Simulation summary

4H-silicon carbide, silicon vacancy next to titanium on the silicon site, 4H polytype, charge -3, spin 1/2, on the hexagonal site of Si and the quasi-cubic site of Si, about C1 symmetry, nucleus: C with 4 Si at 1.88 to 1.91 Å, 2.92 Å from the atom with the most spin; r2SCAN on HSE06 geometries (remark: in a test radical the isotropic part was over 25% off the all-electron value); isotropic ¹³C hyperfine coupling a: 19.6 MHz; axial ¹³C hyperfine coupling b (A∥ = a + 2b): 3.74 MHz